Within SevenNet-0+D3(BJ) (machine-learned potential), PbCd5S3Se3 (Cm) (+0.75% shear strain between [100] and [010]) is found to have an elastic strain energy of 0.018 meV per atom and a stress in shear of 0.031 GPa. CoFe2Mn (R-3m) (-1% uniaxial deformation along [11-20]) was studied in MEAM (force field), where its elastic strain energy equals 0.587 meV per atom and its uniaxial tensile stress (negative in compression) equals -1.655 GPa. Within PET-OMat-S (machine-learned potential), Co3Pt2Si10 (I4/mmm) (-1% biaxial strain in the (100) plane) is found to have an elastic strain energy of 2.254 meV per atom and a mean in-plane stress σ_∥ (positive = tensile) of -2.558 GPa. Ag2ZnPbS4 (I-42m) (+2.4% biaxial strain in the (100) plane) was studied in GGA-PBE, where its elastic strain energy equals 3.653 meV per atom and its mean in-plane stress σ_∥ (positive = tensile) equals 1.031 GPa.